DFT results

With DFT-PBE, we obtain for CoNiC₂O₆ in R-3 (ε_biax = +0.8% in the (10-10) plane) a cell length c of 15.08 Å, a ρ_calc of 4.163 g/cm^3, an avg. NN distance rNN of 1.460 Å, a shortest Ni–X distance (X in the first shell) of 2.092 Å, a maximum distance from Ni to its first-shell neighbors of 2.112 Å and a lattice strain perpendicular to the (10-10) planes of -0.569 %. Calculations on NbW₂MoS₈ in Pmm2 (ε_biax = +2% in the (010) plane) with DFT (LDA) yield a theoretical energy gap of 0.00 eV.